Calculated properties

| crystal | symmetry | functional | volume [Å³/atom] |
|---|---|---|---|
| Cu₂BeI₄ | I4̄ | r2SCAN+rVV10 | 28.2 |